Calculated properties

formula; symmetry; system; method; remark; result
BTeF; Amm2; -; PET-MAD-S 1.6+D3(BJ) (machine-learned potential); -; "G_H 7.85 GPa; E_VRH 20.25 GPa; ν_VRH 0.289"
BaAs2Bi; C2/m; -; MACE-MPA-0 (machine-learned potential); -; "G_H 10.85 GPa; E_VRH 29.24 GPa; ν_VRH 0.348; polycrystalline longitudinal sound velocity 2.681 km/s; v_t (polycrystal) 1.295 km/s; Debye temperature (elastic) 136.7 K"
ordered Hg0.375Zn0.625S0.625Se0.375; P3m1; -; GGA-PBEsol; -; "G_H 22.17 GPa; E_VRH 59.63 GPa; stiffness matrix element C11 90.30 GPa; stiffness matrix element C12 48.17 GPa; stiffness matrix element C13 45.11 GPa; stiffness matrix element C33 123.1 GPa"
ZrNiGe; P63mc; -; PET-OMat-S (machine-learned potential); -; "G_H 81.60 GPa; E_VRH 204.9 GPa; stiffness matrix element C11 253.2 GPa; stiffness matrix element C12 103.0 GPa; stiffness matrix element C13 87.78 GPa; stiffness matrix element C33 203.4 GPa"
GeHfO4; P21/c; -; PET-OMAD-S+D3(BJ) (machine-learned potential); -; "G_H 112.0 GPa; E_VRH 288.6 GPa; ν_VRH 0.288; polycrystalline longitudinal sound velocity 6.793 km/s; v_t (polycrystal) 3.705 km/s; Debye temperature (elastic) 558.5 K"
FeIr2Mg3; P4/mmm; -; MACE-MPA-0 (machine-learned potential); not the ground state; "G_H 36.48 GPa; E_VRH 98.81 GPa; stiffness matrix element C11 118.4 GPa; stiffness matrix element C12 112.9 GPa; stiffness matrix element C13 91.72 GPa; stiffness matrix element C33 201.4 GPa"
zinc blende Si0.5Ge0.5; -; at 1.5 GPa; GGA-PBEsol; -; "G_H 58.21 GPa; E_VRH 143.0 GPa; stiffness matrix element C11 145.1 GPa; stiffness matrix element C12 58.96 GPa; stiffness matrix element C44 71.23 GPa"
PtAl4Ge; P4/mmm; -; PET-OMat-S (machine-learned potential); -; "G_H 26.65 GPa; E_VRH 72.48 GPa; stiffness matrix element C11 134.3 GPa; stiffness matrix element C12 73.78 GPa; stiffness matrix element C13 74.93 GPa; stiffness matrix element C33 86.54 GPa"
Ga5PAs4; Imm2; -; GFN1-xTB (tight binding); -; "G_H 30.73 GPa; E_VRH 78.53 GPa; ν_VRH 0.278; empirical-model Hv 4.640 GPa; polycrystalline longitudinal sound velocity 4.580 km/s; v_t (polycrystal) 2.540 km/s"
CaLaZnNbO6; P1; -; r2SCAN meta-GGA; -; "G_H 57.61 GPa; E_VRH 153.8 GPa; ν_VRH 0.335; polycrystalline longitudinal sound velocity 6.338 km/s; v_t (polycrystal) 3.157 km/s"
Hg3SSe2; P31m; -; Stillinger-Weber (force field); -; "G_H 20.45 GPa; E_VRH 54.77 GPa; stiffness matrix element C11 85.58 GPa; stiffness matrix element C12 44.44 GPa; stiffness matrix element C13 40.12 GPa; stiffness matrix element C33 89.58 GPa"
BaMg2O3; P-3m1; -; SevenNet-l3i5 (machine-learned potential); -; "G_H 44.43 GPa; E_VRH 115.3 GPa; stiffness matrix element C11 149.4 GPa; stiffness matrix element C12 82.90 GPa; stiffness matrix element C13 42.19 GPa; stiffness matrix element C33 223.1 GPa"
BaAuSi2Ge; I4mm; -; SevenNet-0 (machine-learned potential); -; "G_H 12.83 GPa; E_VRH 35.94 GPa; stiffness matrix element C11 86.29 GPa; stiffness matrix element C12 61.67 GPa; stiffness matrix element C13 52.23 GPa; stiffness matrix element C33 60.82 GPa"
B4NP2As; Pmm2; -; PET-OMAD-S (machine-learned potential); -; "G_H 120.2 GPa; E_VRH 293.9 GPa; ν_VRH 0.223; empirical-model Hv 18.14 GPa; polycrystalline longitudinal sound velocity 9.391 km/s; v_t (polycrystal) 5.607 km/s"
VPtGa; F-43m; -; DFT-LDA; -; "G_H 61.01 GPa; E_VRH 165.1 GPa; stiffness matrix element C11 241.9 GPa; stiffness matrix element C12 160.0 GPa; stiffness matrix element C44 79.65 GPa"
CdAgGaSe2S; P1; -; PET-OMat-S (machine-learned potential); -; "G_H 16.77 GPa; E_VRH 45.17 GPa; ν_VRH 0.346; polycrystalline longitudinal sound velocity 3.734 km/s; v_t (polycrystal) 1.810 km/s; Debye temperature (elastic) 204.5 K"
Zr2PtS3Se3; P3m1; -; SevenNet-l3i5+D3(BJ) (machine-learned potential); -; "G_H 25.80 GPa; E_VRH 66.44 GPa; stiffness matrix element C11 120.2 GPa; stiffness matrix element C12 41.26 GPa; stiffness matrix element C13 28.29 GPa; stiffness matrix element C33 62.27 GPa"
ZnNiCu; Imma; -; PET-OMat-S (machine-learned potential); -; "G_H 41.83 GPa; E_VRH 113.2 GPa; ν_VRH 0.353; polycrystalline longitudinal sound velocity 4.756 km/s; v_t (polycrystal) 2.269 km/s; Debye temperature (elastic) 325.0 K"
InGa2Sb3; C2/m; -; GGA-PBEsol; -; "G_H 23.89 GPa; E_VRH 61.03 GPa; ν_VRH 0.277; empirical-model Hv 3.608 GPa; polycrystalline longitudinal sound velocity 3.728 km/s; v_t (polycrystal) 2.070 km/s"
scheelite-type LuVO4; I41/a; -; GGA-PBEsol; -; "G_H 61.66 GPa; E_VRH 164.1 GPa; stiffness matrix element C11 269.7 GPa; stiffness matrix element C12 133.2 GPa; stiffness matrix element C13 107.4 GPa; stiffness matrix element C33 231.3 GPa"
VRh4; I4/m; -; PET-OMat-S (machine-learned potential); -; "G_H 124.3 GPa; E_VRH 318.2 GPa; stiffness matrix element C11 389.1 GPa; stiffness matrix element C12 147.9 GPa; stiffness matrix element C13 191.7 GPa; stiffness matrix element C33 334.6 GPa"
Sn3Ge8Si; P3m1; -; PET-MAD-S 1.6 (machine-learned potential); -; "G_H 32.00 GPa; E_VRH 80.61 GPa; stiffness matrix element C11 99.48 GPa; stiffness matrix element C12 37.99 GPa; stiffness matrix element C13 25.32 GPa; stiffness matrix element C33 127.2 GPa"
ordered La2Se2.5S0.5; P-1; -; PET-MAD-S 1.6 (machine-learned potential); -; "G_H 20.62 GPa; E_VRH 52.38 GPa; ν_VRH 0.270; polycrystalline longitudinal sound velocity 3.676 km/s; v_t (polycrystal) 2.063 km/s; Debye temperature (elastic) 211.7 K"
Pb2ZnSn3Se6; C2/m; -; GGA-PBEsol; -; "G_H 19.23 GPa; E_VRH 50.24 GPa; ν_VRH 0.307; polycrystalline longitudinal sound velocity 3.150 km/s; v_t (polycrystal) 1.664 km/s; Debye temperature (elastic) 186.7 K"